When a neutral Mg vacancy in MgAl4O7 (#15) (48-atom cell, from the pure elements) is calculated with r²SCAN+D3(BJ)-ATM (remark: doubtful: it includes the strain energy of another functional's geometry), the energy of formation is 10.65 eV.
When a neutral P-on-Be antisite in SrBe2P2 (I4/mmm) (25-atom cell, from the pure elements) is calculated with r²SCAN+rVV10, the energy of formation is 3.99 eV.
We ran AM05 on a neutral B interstitial in Zr2Co2Al (#71) (30-atom cell, from the pure elements) (remark: doubtful: it includes the strain energy of another functional's geometry) and found that its energy of formation is -0.28 eV.
We ran r²SCAN on a neutral In self-interstitial in In5NP4 (#8) (30-atom cell, from the pure elements) (remark: doubtful: a reported test of magnetic order or of stability may not show what is said of it) and found that its energy of formation is 0.67 eV.